Computed values

hexagonal CaPtIn (P-62m) by r2SCAN meta-GGA -> R(450 nm) 43 %, R(550 nm) 60 %, R(633 nm) 63 %, R(650 nm) 65 %
hexagonal Nb3GeC2 (P63/mmc) by r2SCAN meta-GGA -> R(450 nm) 51 %, R(550 nm) 59 %, R(633 nm) 58 %, R(650 nm) 59 %
Sc3Cu4Zn2 (C2/m) by r2SCAN meta-GGA -> R(450 nm) 45 %, R(550 nm) 55 %, R(633 nm) 67 %, R(650 nm) 68 %
rhombohedral MnCo2Al4 (R-3m) by r2SCAN meta-GGA -> R(450 nm) 38 %, R(550 nm) 45 %, R(633 nm) 52 %, R(650 nm) 52 %
tetragonal Sr4BiAs2 (I-42d) by r2SCAN+rVV10 -> R(450 nm) 38 %, R(550 nm) 27 %, R(633 nm) 19 %, R(650 nm) 17 %
orthorhombic Mo12NiSi3 (Pmmm) by r2SCAN meta-GGA -> R(450 nm) 60 %, R(550 nm) 61 %, R(633 nm) 62 %, R(650 nm) 62 %
orthorhombic BaZn2 (Imma) by r2SCAN meta-GGA -> R(450 nm) 62 %, R(550 nm) 56 %, R(633 nm) 53 %, R(650 nm) 53 %
cubic Pd4InSn12 (Im-3) by r2SCAN meta-GGA -> R(450 nm) 70 %, R(550 nm) 71 %, R(633 nm) 71 %, R(650 nm) 71 %
orthorhombic WRu3 (Imm2) by r2SCAN meta-GGA -> R(450 nm) 67 %, R(550 nm) 65 %, R(633 nm) 66 %, R(650 nm) 66 %
cubic Nb6InSn (Pm-3) by r2SCAN meta-GGA -> R(450 nm) 55 %, R(550 nm) 55 %, R(633 nm) 60 %, R(650 nm) 60 %
hexagonal Y3NiIn2Ga3 (P-62m) by r2SCAN meta-GGA -> R(450 nm) 50 %, R(550 nm) 54 %, R(633 nm) 49 %, R(650 nm) 50 %
Y2MnSi (Amm2) by r2SCAN meta-GGA -> R(450 nm) 46 %, R(550 nm) 50 %, R(633 nm) 49 %, R(650 nm) 49 %
TiTa2Ir9 (P4/mmm) by r2SCAN meta-GGA -> R(450 nm) 61 %, R(550 nm) 60 %, R(633 nm) 56 %, R(650 nm) 54 %
CuNiSe3 (C2/m) by r2SCAN meta-GGA -> R(450 nm) 57 %, R(550 nm) 60 %, R(633 nm) 61 %, R(650 nm) 61 %
tetragonal HfTa2Nb3 (P4/mmm) by r2SCAN meta-GGA -> R(450 nm) 46 %, R(550 nm) 48 %, R(633 nm) 60 %, R(650 nm) 62 %
NiCuZn4 (C2/m) by r2SCAN meta-GGA -> R(450 nm) 56 %, R(550 nm) 49 %, R(633 nm) 57 %, R(650 nm) 60 %
Ti3Nb3Sb2 (R32) by r2SCAN meta-GGA -> R(450 nm) 53 %, R(550 nm) 57 %, R(633 nm) 57 %, R(650 nm) 57 %
monoclinic Rh3Cu7 (C2/m) by r2SCAN meta-GGA -> R(450 nm) 60 %, R(550 nm) 63 %, R(633 nm) 66 %, R(650 nm) 67 %
LaAg3 (Pmmn) by r2SCAN meta-GGA -> R(450 nm) 48 %, R(550 nm) 58 %, R(633 nm) 63 %, R(650 nm) 65 %
rhombohedral Y3ZrNi8 (R3m) by r2SCAN meta-GGA -> R(450 nm) 56 %, R(550 nm) 62 %, R(633 nm) 69 %, R(650 nm) 69 %
Sr2Ag4Ga3Ge (P-4m2) by r2SCAN meta-GGA -> R(450 nm) 63 %, R(550 nm) 68 %, R(633 nm) 74 %, R(650 nm) 74 %
Ta4NbIn (C2/m) by r2SCAN meta-GGA -> R(450 nm) 53 %, R(550 nm) 55 %, R(633 nm) 58 %, R(650 nm) 58 %
tetragonal ZrRhPd2 (P4/mmm) by r2SCAN meta-GGA -> R(450 nm) 65 %, R(550 nm) 60 %, R(633 nm) 57 %, R(650 nm) 56 %
SrCaPd2P2 (P-3m1) by r2SCAN meta-GGA -> R(450 nm) 40 %, R(550 nm) 49 %, R(633 nm) 50 %, R(650 nm) 48 %
hexagonal MnFe3 (P63/mmc) by r2SCAN meta-GGA -> R(450 nm) 60 %, R(550 nm) 61 %, R(633 nm) 61 %, R(650 nm) 61 %
Sr3Ni2Zn4 (C2/m) by r2SCAN meta-GGA -> R(450 nm) 58 %, R(550 nm) 60 %, R(633 nm) 61 %, R(650 nm) 61 %
tetragonal LaYAl (I4mm) by r2SCAN meta-GGA -> R(450 nm) 51 %, R(550 nm) 57 %, R(633 nm) 63 %, R(650 nm) 61 %
tetragonal YPd2Si2 (I4/mmm) by r2SCAN meta-GGA -> R(450 nm) 41 %, R(550 nm) 50 %, R(633 nm) 59 %, R(650 nm) 59 %
rhombohedral Ta5Nb2Ni6 (R-3m) by r2SCAN meta-GGA -> R(450 nm) 57 %, R(550 nm) 55 %, R(633 nm) 59 %, R(650 nm) 60 %
Mg2Ir2Si (Immm) by r2SCAN meta-GGA -> R(450 nm) 40 %, R(550 nm) 44 %, R(633 nm) 47 %, R(650 nm) 47 %
tetragonal TaW8 (I4/mmm) by r2SCAN meta-GGA -> R(450 nm) 51 %, R(550 nm) 54 %, R(633 nm) 57 %, R(650 nm) 57 %
tetragonal MgIr4Ge6 (I-42m) by r2SCAN meta-GGA -> R(450 nm) 45 %, R(550 nm) 39 %, R(633 nm) 39 %, R(650 nm) 39 %